Computed values

crystal, symmetry, case, functional, remark, highest phonon wavenumber at q = 0 (without LO–TO splitting) [cm^-1]
Ba₃IrO₆, C2/m, -, MACE-MPA-0 (machine-learned potential), not the ground state; without LO-TO splitting, 657
Mg₂SnSiN₄, I-42m, uniaxially strained by -1.5% along [100], DFT-PBEsol, without LO-TO splitting, 776
ScGaWO₆, P-31c, -, MACE-MPA-0+D3(BJ) (machine-learned potential), without LO-TO splitting, 787
W₃Ge₄Si₂, C222, -, DFT-PBEsol, without LO-TO splitting, 377
BaRu2S4O2, C2, -, MACE-MPA-0 (machine-learned potential), doubtful: it relaxed to a cell whose proportions differ from the given one's by over 8%; without LO-TO splitting, 464
ZnMoF₆, R-3, -, HISS, without LO-TO splitting, 684
Ba₂SeH₂, P-3m1, under 8 GPa, BLYP, without LO-TO splitting, 870
hexagonal close-packed aluminium, -, uniaxially strained by -1.6% along [0001], hybrid DFT (HSE06), without LO-TO splitting, 322
ScSeF, P6₃/mmc, -, DFT (r2SCAN), without LO-TO splitting, 362
CSi₄, C2/m, -, DFT-PBEsol, without LO-TO splitting, 726
Mg2Zn3S4Se, Imm2, -, PET-MAD-S 1.6 (machine-learned potential), without LO-TO splitting, 408
Cd₂PbS₂Te, I-4m2, -, DFT-PBEsol, without LO-TO splitting, 248
CsNaNb2O6, Pm, -, DFT-PBEsol, doubtful: it relaxed to a cell whose proportions differ from the given one's by over 8%; without LO-TO splitting, 846
Na2TlNbO4, I-42m, -, DFT (r2SCAN), without LO-TO splitting, 806
Co₃PtN, Pm-3m, -, hybrid DFT (HSE06), without LO-TO splitting, 618
Cu3Au-type PtCu₃, -, -, PET-OMAD-S (machine-learned potential), without LO-TO splitting, 234